Within SevenNet-l3i5+D3(BJ) (machine-learned potential), Cd2Ga8P8SeS in Pm, monoclinic is found to have a Hill shear modulus of 31.06 GPa, a VRH Young's modulus of 81.61 GPa, a highest phonon frequency at q = 0 for the cell used in the calculation of 343.4 cm-1, a ΔH_mix relative to CdGa4P4S (R3m) and CdGa4P4Se (R3m) of 0.055 meV/atom, a ν (Hill average) of 0.314 and a vL (polycrystal) of 5.070 km s⁻¹.